{"compound": "alpha-Al2O3", "system": "complex formed by C substituting for Al and C substituting for Al (C_Al–C_Al), charge +3, spin 1/2, about C1 symmetry, nucleus: Al with 6 O at 1.81 to 2.19 Å, 1.9 Å from the atom with the most spin", "method": "r²SCAN on HSE06 geometries", "²⁷Al quadrupolar coupling constant [MHz]": -4.92, "Voronoi atomic spin population ρ [electrons]": -0.005}